Simulation summary

Crystal; Symmetry; System; Method; Remark; Energy relative to the rutile structure [meV/atom]
anatase TiO2; I41/amd; -; DFT (PBEsol); -; -19.86
MgF2 (magnesium difluoride); No. 74; C2/m before relaxation; DFT (PBEsol); doubtful: it includes the strain energy of another functional's geometry; 126.2
modified-fluorite ruthenia; -; -; DFT (r2SCAN); doubtful: it includes the strain energy of another functional's geometry; 62.74
argutite (germanium(IV) oxide); -; relaxed from the Pnnm structure; DFT (LDA); -; 0.000